First-principles data

RPBE//rev-vdW-DF2 predicts that the reaction Ni(iPr-amd)2* → Ni(iPr-amd)* + iPr-amd* on Ni/Si-terminated NiSi(111) (iPr-amd: N,N'-diisopropylacetamidinate) (remark: the barrier may be far too high, as the path may not begin at the reactant's lowest pose) has a transition-state energy relative to the adsorbed reactant of 0.97 eV and a transition-state energy referenced to the vapour-phase reactant of 0.86 eV.
RPBE on rescaled r2SCAN geometries predicts that a substrate-free layer, 2.36 nm thick, parallel to the (111) plane of Al3Sc (space group Pm-3m, No. 221) (10 atomic layers) (remark: this method missed its lab check on elements' work functions) has a workfunction ϕ of 4.20 eV.
r2SCAN on r2SCAN+rVV10 geometries predicts that a C atom (bonded to 3 H and C) of gaseous butylamine (BuNH2) (isolated molecule) has a net Bader charge of the carbon atom in the ground state of 0.06 e and a Bader atomic charge q(C) in the core-hole final state, hole charge counted of -1.09 e.
r2SCAN+rVV10 gives layered hexagonal GaN alloyed with Yb (8.33% of the cation sublattice), flat layers imposed (stress-free, one quasi-random Ga44Yb4N48 cell) a volume/cation of 22.90 Å3 and a c/a axial ratio of 1.397.
HSE06-D3(BJ)//r2SCAN+rVV10 predicts that the reaction N-H* + SiH2(NEt2)2 → N-SiH(NEt2)2* + H2 (first ligand exchange) on (0001) face of β-Si3N4 bearing 6.0 NH2 and 6.0 NH per 100 Å² (1.50 nm² cell) has a lowest unoccupied eigenvalue of the final-state slab (E_vac = 0, any gas-phase product removed) of -0.78 eV.
DFT (PBEsol) gives Sr-site-substituted SrTiO3 in the perovskite structure (1 Mg per 8 f.u.) (stress-free, space group Amm2, pseudocubic axes a ≤ b ≤ c, single domain at 0 K and fixed strain) (remark: the same calculation in r2SCAN+rVV10 missed its lab check; the cell is polar, so this may be a frozen ferroelectric's response; omits the quantum motion that keeps real SrTiO3 non-polar) a dielectric constant along a between fields of ±1 MV/cm of 132, a polarization change ΔP along a under an applied field of 1 MV/cm of 11.56 μC/cm2 and a dielectric energy density under a field of 1 MV/cm applied along a of 4.88 J/cm³.
PBEsol + Boltzmann transport gives CsCl-type RhAl(110) roughened by a two-layer-high mound of about one monolayer of its own atoms (100 Å² surface cell) (remark: the same calculation in r2SCAN missed its lab check on pure metals; a wider cell would probably scatter more) a complement of the specularity parameter, 1 - p (0 for specular scattering) of 0.418, a (ρ_film − ρ0)·t/2 for a thick film with two identical surfaces, averaged over current directions of 11.58 μΩ cm nm, a one surface's contribution to (ρ − ρ0)d in a thick film with current along [001] of 14.02 μΩ cm nm and a one surface's contribution to (ρ − ρ0)d in a thick film with current along [1-10] of 9.12 μΩ cm nm.
unimolecular rate theory on CCSD(T)//PBE0-D3(BJ) predicts that gaseous SiH3I (10 Pa in 100 Pa of N2) (remark: the same calculation in ωB97M-V missed its lab check on main-group rates) has a common logarithm of the total one-step unimolecular decomposition rate constant, in s⁻¹, at 100 °C of -22.1, a common logarithm of the total one-step unimolecular decomposition rate constant, in s⁻¹, at 200 °C of -14.8, a common logarithm of the total one-step unimolecular decomposition rate constant, in s⁻¹, at 300 °C of -10.1, a common logarithm of the total one-step unimolecular decomposition rate constant, in s⁻¹, at 400 °C of -6.9 and a temperature at which the total single-step unimolecular decomposition rate constant reaches 0.01 s⁻¹ of 645 °C.
r2SCAN+rVV10 gives one Mo atom on free-standing monolayer 1H-MoS2 with one Mo vacancy (remark: this method missed its lab check) an E_sheet + E_free atom − E_sheet+atom at the most stable site of 13.54 eV, an E_f at the lowest-energy site (μ_Mo = bulk Mo) of -7.55 eV and an energy of the lowest-energy site referenced to the adatom on the pristine sheet of -12.36 eV.
scalar-relativistic r2SCAN gives a neutral H atom interacting with a neutral Rb atom in vacuum (lowest electronic state found, positive if the Rb end is positive) a dipole moment with the atoms 2 Å apart of 6.53 D.
r2SCAN + T-matrix and Boltzmann transport gives Al on Ga's site in ZnInGaO4 (space group R3m) (ordered model, neutral, 1e20 defects/cm³) (remark: this method missed its lab check; the real, disordered material conducts heat much less well) a lattice thermal conductivity perpendicular to the c axis at 300 K of 26.3 W/(m·K) and a lattice thermal conductivity along the c axis at 300 K of 19.4 W/(m·K).
HSE06-D3(BJ)//r2SCAN+rVV10 gives the reaction Mo(CO)6 → Mo(CO)5* + CO at a full inhibitor layer of hexanethiol (bound by HexSH + OH* → C6H13S* + H2O; 4.5 per nm²), less one molecule per cell, on a-Al2O3 slab with 7.2 surface OH per nm² (1.11 nm² cell) (remark: not checked against measurements; from a constrained structure, not a true saddle; one patch of a glass that a learned potential made; the slab has a lower form) a transition-state energy relative to the separated reactants of 2.07 eV and a reaction barrier from the adsorbed state of 2.65 eV.